Simulation summary

1. ZnBe3O4 (zinc beryllium oxide) in I-42m, No. 121, (102) facet, top layer O, then ZnBe3O2, from the bulk band edges: r2SCAN meta-GGA conduction band minimum below the vacuum level 1.66 eV
2. AgMnSnS4 (silver manganese tin sulfide) in Imma, No. 74, (001) facet, top layer Ag, then 2 S, from the bulk band edges: HSE06 hybrid DFT conduction band minimum below the vacuum level 5.28 eV
3. BBaF2GaO3 in P63/m, No. 176, Be_B: r2SCAN with HSE06 band edges zero-phonon line (ZPL) for electron capture at q = 0 4.99 eV, Franck–Condon relaxation energy on electron trapping by the 0 charge state 1.55 eV, average phonon energy for electron capture in charge state 0 64 meV, lower bound on the HR factor for electron capture at charge 0 24.1, classical barrier for nonradiative electron capture in the 0 charge state 1.92 eV, luminescence peak if a centre of charge 0 captures an electron radiatively 3.45 eV
4. MgTiCo4 intermetallic in F-43m, No. 216, (110) facet, top layer MgTiCo2, then 2 Co: r2SCAN meta-GGA work function Φ 4.02 eV
5. sapphire (alumina), Cl_O-N_O associate: HSE06 hybrid DFT μ_spin(q = +2) 0 μ_B, μ_spin(q = +1) 1 μ_B, μ_spin(q = 0) 0 μ_B
6. xenotime-type scandium arsenate, Mo_As, growth conditions most conducive to defect formation: r2SCAN with HSE06 band edges defect formation energy ΔHD,q (q = +1, EF = EV) -2.73 eV, defect formation energy ΔHD,q (q = 0, EF = EV) 1.53 eV, defect formation energy ΔHD,q (q = -2, EF = EV) 11.55 eV, defect formation energy ΔHD,q (q = -3, EF = EV) 16.96 eV
7. CuMg2O3 in C2/m, (201) surface, ending in O over CuMg2O, from the bulk band edges: HSE06 hybrid DFT ionization energy 5.75 eV
8. FePS(010) surface in P21/c, No. 14, top layer PS, then 2 Fe: r2SCAN meta-GGA computed surface band gap 0.00 eV